First-principles data

Compound & Symmetry & System & Theory & Remark & Result \\
\hline
AlNiTa$_4$ & P4/mcc & point defect Sn$_{\mathrm{Al}}$, 1 in every 4 substituted & r2SCAN & - & DOS within ~0.4 eV of E$_F$ 0.668 states/eV per atom \\
InSSc$_2$ & - & (11$\bar{2}$0)-oriented film, ≈9-Å-thick layer with the outermost S substituted by Se, indices in the ordered crystal's lattice basis & PBEsol & - & E$_{vac}$ − E$_F$ 3.15 eV \\
CrH$_6$Rb$_3$ & Fm$\bar{3}$m & neutral point defect V$_{\mathrm{Rb}}$ (12-fold site), supercell of 40 atoms & LDA & - & cell spin magnetic moment 11 μ_B; maximum spin magnetic moment on a single atom 2.677 μ_B \\
MoS$_2$Te$_2$W & - & point defect As$_{\mathrm{S}}$ (next to 1 Mo and 2 W) in a sheet, 1 in every 12 substituted & PBEsol & doubtful & E$_{vac}$ − E$_F$ 4.25 eV \\
MnO$_8$Sb$_2$V & Cmmm & - & SevenNet-l3i5 (machine-learned potential) & without LO-TO splitting & highest phonon wavenumber at q = 0 (without LO–TO splitting) 712 cm⁻¹ \\
NbCoP & P31m & neutral Co vacancy, 27-atom cell & HSEsol & - & DOS within ~0.4 eV of E$_F$ 0.492 states/eV per atom \\
N$_4$NbZr$_3$ & R$\bar{3}$m & - & r2SCAN & - & atomic volume 11.7 Å³/atom \\
CdMg$_2$Se$_8$Zn$_5$ & P$\bar{4}$2m & intermediate defect pair & HSE06 & - & calculated largest E$_g$ near the Fermi energy 2.469 eV; calculated E$_{gap}$ (HOMO-LUMO) 2.469 eV; energy of the pair relative to the two isolated defects -0.041 eV \\
VCo3Si5 & I-4m2 & Pt substituting for Co (next to 8 Si), 1 in 12 & AM05 & - & DOS within ~0.4 eV of E$_F$ 0.330 states/eV per atom \\
(110)-oriented CsSe$_3$V surface & C222$_1$ & 6.5 Å thick layer & r2SCAN & - & surface energy γ 0.15 J/m2 \\
Cr$_3$Ni$_{12}$Zn & P4/mmm & point defect Pd$_{\mathrm{Ni}}$ (site 1 of 5), dopant: Pd, 8.33% & PBEsol+DMFT & - & max. long-lived d moment (PM state) 3.770 μ_B; instantaneous d-shell moment (maximum over sites) 3.955 μ_B \\
GeSbV$_6$ & Pm$\bar{3}$ & neutral point defect N$_{\mathrm{i}}$, supercell of 32 atoms & v2-sregTM & - & DOS within ~0.4 eV of E$_F$ 0.894 states/eV per atom \\